Compound & Space group & System & Theory & Vacuum work function [eV] & lab value \\
\hline
BaAu$_{2}$Bi$_{2}$ & I4/mmm & (110) surface & r2SCAN+rVV10 & 3.76 & - \\
PtSi$_{2}$ & Fm-3m & (210) surface & r2SCAN & 4.94 & - \\
Sc$_{4}$Hf$_{2}$Tc$_{3}$Al$_{3}$ & P-3m1 & (10-10) surface & r2SCAN & 3.55 & - \\
Sc2AsTe & P63/mmc & (10-10) surface & r2SCAN+rVV10 & 3.85 & - \\
Pd4ZnAl3 & I4/mmm & (101) surface & r2SCAN & 4.44 & - \\
Sc3NaS4(0001) & #166 & - & r2SCAN & 1.68 & - \\
Pt$_{2}$Al & Fm-3m & (210) surface & r2SCAN & 4.90 & - \\
CaCu$_{4}$Au & P-6m2 & (11-22) surface & r2SCAN & 3.82 & - \\
TiTaRe$_{2}$ & R-3m & (10-10) surface & PBEsol & 4.17 & - \\
Mn$_{2}$GaCr$_{3}$Se$_{8}$ & R-3m & (0001) surface & r2SCAN & 5.37 & - \\
TaVTc$_{2}$ & Fm-3m & (110) surface & r2SCAN & 4.67 & - \\
TiNb$_{2}$C$_{3}$ & C2/m & (10-1) surface & r2SCAN & 3.63 & - \\
Ta$_{8}$MoGa$_{2}$Ge & Cccm & (100) surface & r2SCAN & 4.25 & - \\
thallium monosulfide (TlS) & Fm-3m & (331) surface & PBEsol & 4.48 & - \\
BaAu$_{2}$Ga$_{2}$ & I4/mmm & (114) surface & r2SCAN+rVV10 & 3.16 & - \\
ZrCuZn$_{2}$ & Fm-3m & (331) surface & r2SCAN & 4.30 & - \\
Sc$_{3}$CuAl$_{7}$Ge & Pmmm & (113) surface & r2SCAN & 4.23 & - \\
TiRe$_{2}$Al & Fm-3m & (110) surface & r2SCAN & 4.27 & - \\
Hf$_{2}$Mo$_{3}$Si & P6$_{3}$/mmc & (0001) surface & r2SCAN & 3.78 & - \\
BaMgZn$_{4}$ & P6/mmm & (10-12) surface & r2SCAN & 3.11 & - \\
Mg$_{3}$SiN & Pm-3m & (111) surface & PBEsol & 4.24 & - \\
molybdenum mononitride (MoN) & Pm-3m & (310) surface & r2SCAN & 4.04 & MoN (phase not stated): work function = 5.33 eV (capacitor top electrode material) \\
BaFe2Sb2 & I4/mmm & (102) surface & r2SCAN & 4.11 & - \\
TiTa$_{2}$ & P-3m1 & (11-20) surface & r2SCAN+rVV10 & 4.83 & - \\